Calculated properties

Task: estimate the optPBE-vdW result for a neutral Se-site vacancy (VSe) (site 4 of 5) in PtSeTe [P3m1] (45-atom cell, chemical potentials of the pure elements) (remark: doubtful: it includes the strain energy of another functional's geometry).
Answer: formation energy 1.45 eV